Simulation summary

Crystal	Space group	Case	Theory	Remark	Result	experiment
interstitial H atom in the vicinity of the a-ZrO2/a-Al2O3 interface	-	depth of 2.7 Å in amorphous Al2O3 from interface 1, 1 O neighbor(s) in charge state +1, 1 Al neighbor(s) in charge state -1	TASK	one site in one model; shallow levels aren't counted	stable charge with the Fermi level at the VBM of amorphous ZrO2 1 e; stable charge with the Fermi level at the CBM of amorphous ZrO2 -1 e	-
a free-standing (101) film of 12 cation layers cut from polar orthorhombic (Pca21) HfO2	-	polar axis c, with 3 H2O taken up on each face and 1 × (H⁺ taken off on the positive face and H⁺ added on the negative face) per 36 Å² cell	r²SCAN+rVV10	not checked against measurements	mean cation Bader charge in cation layer 1 (counted from the polarization's positive face) 2.66 e; mean cation Bader charge in cation layer 2 (counted from the polarization's positive face) 2.68 e; mean cation Bader charge in cation layer 3 (counted from the polarization's positive face) 2.66 e; mean cation Bader charge in cation layer 4 (counted from the polarization's positive face) 2.66 e; mean cation Bader charge in cation layer 5 (counted from the polarization's positive face) 2.66 e; mean cation Bader charge in cation layer 6 (counted from the polarization's positive face) 2.66 e	-
gas-phase reaction Mg(acnac)2 → Mg(acnac) + acnac	-	acnac: 4-methylamino-3-penten-2-onato	PBE0-D3(BJ)	-	Mg-N distance to the leaving ligand in the reactant 2.045 Å; Mg-O distance to the leaving ligand in the reactant 1.925 Å; total Wiberg-Mayer bond order to the leaving ligand 0.34; Bader charge on the leaving ligand in the reactant -0.87 e; electronic dissociation energy to unrelaxed fragments 537 kJ/mol	-
gaseous SeCl(NEtMe)	-	name: chloro(ethylmethylamido)selenium	r²SCAN-D4//ωB97X-D3(BJ)	not checked against measurements; the ion is at best metastable	adiabatic ionization energy 7.84 eV	-
bulk SiGe (F-43m) in which 3.7% of the silicon sites are occupied by aluminum (impurity density 8.7×10²⁰ cm⁻³)	-	long-range-ordered alloy, regularly spaced neutral dopants, constrained to the pristine r2SCAN cell, no SO coupling	HSE06 on r²SCAN geometries	not checked against measurements	Fermi level below the valence band edge (undoped host with as many holes in rigid bands) 0.323 eV; density of states at the Fermi level (undoped host with as many holes in rigid bands) 4.3e+21 per eV per cm³	-
Pca2₁ Hf0.5Zr0.5O2 with 6.25% Ga on cation sites, compensated by vacancies on 1.56% of O sites	-	(111) film, +2% biaxial strain, Hf15Zr15Ga2O63 SQS cell, single domain, axis 1 = long axis, axis 3 ∥ P (fluorite reference)	DFT-LDA	not checked against measurements	elastic constant C11 317 GPa; elastic constant C22 370 GPa; elastic constant C33 382 GPa; elastic constant C23 125 GPa; elastic constant C13 97 GPa; elastic constant C12 119 GPa	-
RhCl2 adsorbed on the Rh (111) facet	-	-	RPBE//rev-vdW-DF2	the same calculation in rev-vdW-DF2 missed its lab check	formation energy (against Rh(s), HCl(g) and H2(g)) -0.38 eV	-
AlH adsorbed on the W (110) facet	-	-	r²SCAN+rVV10//rev-vdW-DF2	the same calculation in rev-vdW-DF2 missed its lab check	formation energy (against Al(s) and H2(g)) -1.10 eV	-
a-Si3N4 with 4.3 NH2/nm² and 4.3 NH/nm²	-	etch step (*N)3Si(NH2) + H2O(g) → (*N)2Si(NH2)(OH) + *NH (H2O breaking the Si-N back bond), Si site with initial Si-N bond lengths of 1.72, 1.75, 1.77 and 1.77 Å, cleavage of the 1.77 Å bond, 1.16 nm² surface cell	HSE06-D3(BJ)//r²SCAN+rVV10	its edge-sharing tetrahedra may be unusually reactive; one patch of a glass that a learned potential made; one site of one small amorphous model; the surface is metastable, as it has a lower form	computed gap of the thin slab with its surface states (with the products adsorbed) 4.56 eV	-
VSi2	P6222	(10-10) surface, outer planes as cut: Si/V2/Si/Si2 at depths of 0.0/0.7/1.4/2.0 Å	r²SCAN+rVV10//rev-vdW-DF2	not checked against measurements	work function 4.4 eV	VSi2 (P6222): work function = 3.2 eV (298 K)
dissociation of adsorbed MoOI3 into MoOI2* and I* on Si-terminated t-MoSi2(112) (tetragonal)	-	-	optB88-vdW//rev-vdW-DF2	the same calculation in rev-vdW-DF2 missed its lab check; the saddle has no imaginary mode on a rigid slab; the barrier may be too low, as DFT didn't follow the whole path	activation barrier from the adsorbed reactant 0.31 eV	-
amorphous ternary oxide containing gallium and zinc in a mole ratio of 1 to 1	-	O vacancy (charge +1; the missing O was bonded to 4 Zn; nearest metals Zn at 1.9 Å, Zn at 1.9 Å, Zn at 2.1 Å, Zn at 2.8 Å and Ga at 3.3 Å)	HSE06 hybrid DFT	not checked against measurements; a learned potential made the glass	energy relative to the mean of the two neighbouring charge states (positive if this form is never stable) 0.35 eV	-
aqueous conversion of C3H3O4⁻ (singlet, closed by a hydrogen bond from an acidic OH to another of its oxygens, protonated at carboxyl O) to C3H3O4⁻ (singlet, protonated at carboxyl O)	-	ligand, in any protonation state: malonate	PBE0-D3(BJ)/SMD//B3LYP-D4 with no outer waters	not checked against measurements	standard Gibbs energy change at 25 °C 29.5 kJ/mol	-
H-passivated 4H-SiC(0001) surface with bilayer steps	-	reaction H* + H* → H2(g) (recombinative desorption) at two neighbouring atoms of a step's edge (C-H and C-H), 2.62 nm² supercell	RPBE//r²SCAN+rVV10	not checked against measurements	reaction energy (to the separated products) 3.93 eV	-
organosilicate glass (SiCOH) with one methyl group to three Si (modelled as Si30C10O55H30)	-	reaction Si-O + NH3 → Si-NH2 + H-O of one molecule with one Si-O bond, at one 1.61 Å bond picked as typical, with the attacked Si bonded to 4 O, and the leaving O to 2 Si at an angle of 132° to the bond, at the transition state	r²SCAN+rVV10	the glass is a bond-switching model	Bader charge of the attacked Si 3.24 e; Bader charge of the leaving O -1.54 e; Bader charge of the molecule's N -1.54 e; Bader charge of the transferred H 0.64 e	-
Cu(CH3NC(CH3)NCH2) adspecies on (111)-oriented Cu	-	-	rev-vdW-DF2	-	shortest bond from adsorbate Cu to surface Cu 2.36 Å; shortest bond from adsorbate C to surface Cu 2.16 Å; shortest bond from adsorbate N to surface Cu 1.94 Å; longest C-N bond length within the adsorbate 1.46 Å; C-C bond length within the adsorbate 1.51 Å; Cu-N bond length within the adsorbate 1.89 Å	-